Computed values

According to rVV10, a neutral native tellurium interstitial in trigonal Hf2S2SeTe in P3m1 (24-site supercell) has a density of states within about 0.4 eV of the Fermi level of 0.191 states/eV per atom.
According to DFT-PBE, Pd2Te2SeS in Pm has a density of states within about 0.4 eV of the Fermi level of 0.431 states/eV per atom.
At the DFT-PBEsol level, a neutral vanadium vacancy defect in rhombohedral Ta2V3Mn in R-3m (24-site supercell) shows a density of states within about 0.4 eV of the Fermi level of 0.856 states/eV per atom.
According to DFT-PBEsol, rhombohedral Mn2NH in R-3m has a density of states within about 0.4 eV of the Fermi level of 0.577 states/eV per atom, a spin polarisation near the Fermi level of -6.34 % and a largest spin moment on one atom of 1.839 μB.
At the revPBE level, tetragonal WMoCuAl5 in P4/mmm shows a density of states within about 0.4 eV of the Fermi level of 0.169 states/eV per atom.
According to DFT (r2SCAN), Co substituting for Fe (8-fold site) in Fe5Si3 in P63/mcm (1 in 20) has a density of states within about 0.4 eV of the Fermi level of 0.617 states/eV per atom, a spin polarisation near the Fermi level of -54.83 %, a net spin moment of the cell of 34.57 μB and a largest spin moment on one atom of 2.170 μB.
According to PW91, the (11-20) surface of SrPtAs in P63/mmc (10.7 Å film) has a density of states within about 0.4 eV of the Fermi level of 0.607 states/eV per atom.
According to r2SCAN+rVV10, a neutral hafnium vacancy defect in trigonal HfTaSe4 in P-3m1 (24-site supercell) has a density of states within about 0.4 eV of the Fermi level of 0.586 states/eV per atom.
At the AM05 level, PdNiGeSi in P21 shows a density of states within about 0.4 eV of the Fermi level of 0.339 states/eV per atom.
At the rev-vdW-DF2 level, a neutral W vacancy (site 1 of 2) in W3MoSi8 in P2/m (24-atom cell) shows a density of states within about 0.4 eV of the Fermi level of 0.144 states/eV per atom.
According to DFT (LDA), indium on the vanadium site in CsCl-type MnV (1 in every 16 substituted) has a density of states within about 0.4 eV of the Fermi level of 0.591 states/eV per atom.
At the optB88-vdW level, a neutral selenium vacancy defect (next to 3 Mo) in trigonal NbMoS2Se2 in P3m1 (24-site supercell) (remark: doubtful) shows a density of states within about 0.4 eV of the Fermi level of 0.512 states/eV per atom.
At the DFT-PBE level, gallium on the silicon site (site 3 of 3) in monoclinic ordered Ge0.5Si1.5C3 in Cm (8.33% Ga substitution) shows a density of states within about 0.4 eV of the Fermi level of 0.148 states/eV per atom.
At the DFT (r2SCAN) level, zirconium on the titanium site (site 2 of 2) in orthorhombic ordered Hf0.25Ti0.75N in Cmmm (biaxial ε_∥ = +1% in (001) ({110} in cubic indices), 16.7% Zr) shows a density of states within about 0.4 eV of the Fermi level of 0.401 states/eV per atom.
According to DFT-PBE, Zr3Ti4NbN8 in Pm has a density of states within about 0.4 eV of the Fermi level of 0.400 states/eV per atom.
At the optB88-vdW level, a neutral native zirconium interstitial in trigonal ZrPtSe3Te in P3m1 (24-site supercell) shows a density of states within about 0.4 eV of the Fermi level of 0.472 states/eV per atom.
At the optB88-vdW level, iodine on the selenium site (site 1 of 3) in trigonal NbMoSSe3 in P3m1 (1 in every 12 substituted) shows a density of states within about 0.4 eV of the Fermi level of 0.465 states/eV per atom.
According to revPBE, antimony on the silicon site (site 2 of 3) in monoclinic ordered PdGe0.25Si0.75 in Pm (-3% biaxial strain in the (010) plane (indexed on the ordered cell), 16.7% Sb doping) has a density of states within about 0.4 eV of the Fermi level of 0.299 states/eV per atom.
At the revTPSS level, rhombohedral Hf2CN in R-3m shows a density of states within about 0.4 eV of the Fermi level of 0.215 states/eV per atom.
At the DFT (LDA) level, ZrSeTe in P-3m1 shows a density of states within about 0.4 eV of the Fermi level of 0.265 states/eV per atom.
At the DFT (r2SCAN) level, aluminum on the tin site (next to 1 C) in monoclinic Sn2CGe in Cm (1 in every 18 substituted) shows a density of states within about 0.4 eV of the Fermi level of 0.081 states/eV per atom.
At the DFT-PBEsol level, a neutral silicon vacancy defect (10-fold site) in rhombohedral PdNiSi4 in R-3m (24-site supercell) shows a density of states within about 0.4 eV of the Fermi level of 0.289 states/eV per atom.
According to DFT (LDA), indium on the tin site in rhombohedral CdSnP2 (cadmium tin diphosphide) in R3m (1 in every 7 substituted) has a density of states within about 0.4 eV of the Fermi level of 0.172 states/eV per atom.
At the DFT (r2SCAN) level, manganese on the nickel site in hexagonal Ru3Ni in P-6m2 (biaxial ε_∥ = +1% on (0001), doping level 1/9) shows a density of states within about 0.4 eV of the Fermi level of 0.966 states/eV per atom, a spin polarisation near the Fermi level of -10.10 %, a net spin moment of the cell of 6.094 μB and a largest spin moment on one atom of 3.539 μB.
According to WC, carbon on the nitrogen site (next to 1 Nb and 5 Ti) in orthorhombic Ti3NbN4 in Cmmm (25% C substitution) has a density of states within about 0.4 eV of the Fermi level of 0.370 states/eV per atom.
According to DFT-PBEsol, a neutral cobalt vacancy defect in monoclinic CoNi2Si6 in C2/m (36-site supercell) has a density of states within about 0.4 eV of the Fermi level of 0.264 states/eV per atom.
According to DFT-PBE, hexagonal CrMoN2 in P63/mmc (remark: doubtful) has a density of states within about 0.4 eV of the Fermi level of 0.643 states/eV per atom.
At the PBE+D3(BJ) level, triclinic TiNbS4 in P-1 shows a density of states within about 0.4 eV of the Fermi level of 0.425 states/eV per atom.
At the rSCAN level, orthorhombic Ta2W2C3N in Fmm2 (remark: doubtful) shows a density of states within about 0.4 eV of the Fermi level of 0.325 states/eV per atom.
At the DFT-PBEsol level, As substituting for Si (site 3 of 4) in Ti8Si7Ge in C2/m (1 in 14) shows a density of states within about 0.4 eV of the Fermi level of 0.599 states/eV per atom.
At the WC level, sulfur on the nitrogen site (next to 2 Hf, 1 Ti and 3 Zr) in monoclinic HfZr2TiN4 in P2/m (25% S substitution) shows a density of states within about 0.4 eV of the Fermi level of 0.356 states/eV per atom.
At the DFT (r2SCAN) level, cubic PdSe2 (palladium diselenide) in Pa-3 shows a density of states within about 0.4 eV of the Fermi level of 0.557 states/eV per atom.